Calculated properties

[r²SCAN+rVV10] I-42d MgGeAs2(100) on I-42d CdSnP2(100), fit 2: ideal work of separation = 2.63 J/m², d_min across the interface = 2.38 Å, interfacial dipole shift = 0.21 eV
[r²SCAN+rVV10] orthorhombic perovskite neodymium scandate (100)/α-SrTa2O6 (100): work of separation W_sep = 2.72 J/m², minimum atom–atom distance between film and substrate = 2.11 Å, interface dipole potential step ΔV = -0.18 eV
[r²SCAN+rVV10 with HSE06 band edges] tetragonal Ba4Sb2O (101) covered by orthorhombic cesium peroxide (011): valence-band edge of CsO above that of Ba4Sb2O = -1.41 eV, conduction-band edge of CsO above that of Ba4Sb2O = 0.86 eV
[r²SCAN+rVV10 with HSE06 band edges] F-43m SiGe(110) on P6322 CaTa4O11(11-20): valence-band edge of SiGe above that of CaTa4O11 = 3.40 eV, conduction-band edge of SiGe above that of CaTa4O11 = -0.54 eV
[r²SCAN+rVV10 with HSE06 band edges] rhombohedral bismuth (01-12) on top of cubic lead sulfide (100) (remark: this method failed a lab check: a barrier's change between two metals on one substrate): Schottky barrier Φp = 0.37 eV
[r²SCAN+rVV10] Ti-ended titanium tin carbide (0001)/iridium (111) interface: equilibrium interface separation deq = 2.19 Å
[r²SCAN+rVV10] Pm-3m TmMg(110) on C2/m NiPS3(001): minimum atom–atom distance between film and substrate = 2.34 Å, interface dipole potential step ΔV = -1.15 eV
[r²SCAN+rVV10] tetragonal Si3Ge (112) [diamond structure (110)] covered by tetragonal zinc silicon arsenide (110) (remark: not checked against measurements): valence-band edge of ZnSiAs2 above that of Si3Ge = -0.32 eV, conduction-band edge of ZnSiAs2 above that of Si3Ge = 0.55 eV